Calculated properties

Q: What does PBEsol give for tetragonal Sr$_{2}$NiTaO$_{6}$ (I4/m)?
A: The N(E) within ~0.4 eV of E$_{F}$ is 0.182 states/eV per atom, the spin polarisation near the Fermi level is 79.11 % and the largest single-site spin moment (m$_{max}$) is 0.813 μ_B.

Task: estimate the PBEsol result for the neutral platinum vacancy (14-fold site) in tetragonal Mg$_{2}$Pt$_{6}$B (P4/mmm) (36-atom cell).
Answer: N(E) within ~0.4 eV of E$_{F}$ 0.514 states/eV per atom

Task: estimate the r2SCAN result for trigonal Ti$_{2}$Mo$_{5}$CrN$_{8}$ (P3m1).
Answer: N(E) within ~0.4 eV of E$_{F}$ 0.449 states/eV per atom, spin polarisation near the Fermi level 13.41 % and largest single-site spin moment (m$_{max}$) 1.038 μ_B

Task: estimate the BLYP result for ZrTaC2 (P3m1).
Answer: N(E) within ~0.4 eV of E$_{F}$ 0.272 states/eV per atom

Task: estimate the r²SCAN+D3(BJ)-ATM result for trigonal Mg$_{2}$Y$_{3}$Al (P$\bar{3}$m1).
Answer: N(E) within ~0.4 eV of E$_{F}$ 0.792 states/eV per atom

Task: estimate the AM05 result for a neutral native chromium interstitial in rhombohedral TaCr$_{3}$S$_{8}$ (R$\bar{3}$m) (24-atom cell).
Answer: N(E) within ~0.4 eV of E$_{F}$ 0.425 states/eV per atom, spin polarisation near the Fermi level 63.35 %, net spin magnetization integrated over the cell 19.38 μ_B and largest single-site spin moment (m$_{max}$) 2.987 μ_B

Task: estimate the LDA result for C11b Cr$_{2}$Al (I4/mmm).
Answer: N(E) within ~0.4 eV of E$_{F}$ 0.749 states/eV per atom

Q: What does PBEsol give for a neutral cobalt antisite on the gallium site in cubic HfCo$_{2}$Ga (Fm$\bar{3}$m) (32-atom cell)?
A: The N(E) within ~0.4 eV of E$_{F}$ is 0.694 states/eV per atom, the spin polarisation near the Fermi level is 6.25 %, the net spin magnetization integrated over the cell is 9.609 μ_B and the largest single-site spin moment (m$_{max}$) is 1.582 μ_B.

Task: estimate the LDA result for hexagonal ZrCoGa (P$\bar{6}$2m).
Answer: N(E) within ~0.4 eV of E$_{F}$ 0.709 states/eV per atom

Q: What does HISS give for Nb substituting for W (site 2 of 2) in WIrRh2 (Amm2) (1 in 8)?
A: The N(E) within ~0.4 eV of E$_{F}$ is 0.433 states/eV per atom.

Task: estimate the r2SCAN result for a neutral O interstitial in CuI3 (P-1) (32-atom cell).
Answer: N(E) within ~0.4 eV of E$_{F}$ 0.502 states/eV per atom

Task: estimate the SCAN+rVV10 result for La substituting for Y (6-fold site) in YCo3Ga2 (P6/mmm) (1 in 6).
Answer: N(E) within ~0.4 eV of E$_{F}$ 0.641 states/eV per atom, spin polarisation near the Fermi level -33.42 %, net spin magnetization integrated over the cell 20.09 μ_B and largest single-site spin moment (m$_{max}$) 1.708 μ_B

Q: What does WC give for hexagonal Zr$_{3}$RhCu$_{2}$Al$_{3}$ (P$\bar{6}$2m) (remark: doubtful: the average over energy may be far from the value at the Fermi level itself, and can even change the other way)?
A: The N(E) within ~0.4 eV of E$_{F}$ is 0.768 states/eV per atom.

Q: What does SCAN+rVV10 give for hexagonal Sc$_{5}$Ge$_{3}$ (P6$_{3}$/mcm)?
A: The N(E) within ~0.4 eV of E$_{F}$ is 0.590 states/eV per atom.

Task: estimate the r2SCAN result for hexagonal Y$_{3}$Sc$_{2}$Sb$_{3}$ (P6$_{3}$/mcm).
Answer: N(E) within ~0.4 eV of E$_{F}$ 0.769 states/eV per atom

Task: estimate the SCAN+rVV10 result for tetragonal RuIn$_{2}$ (P4/mmm).
Answer: N(E) within ~0.4 eV of E$_{F}$ 0.442 states/eV per atom